Computed values

Calculations on triclinic Ga₂MgSeSTe₂ (P1) with PBEsol+D3(BJ) yield a formation energy referenced to the C2 phases of MgGa₂S₂Te₂ and MgGa₂Se₂Te₂ of 0.788 meV atom⁻¹.